DFT results

compound	space group	theory	lowest zone-center optical phonon frequency (negative if imaginary) [cm^-1]
Ba3Mg2Zn	#123	PET-OMAD-S (machine-learned potential)	45.90
AgCdNaSiTe4	#82	PET-OMat-S (machine-learned potential)	17.63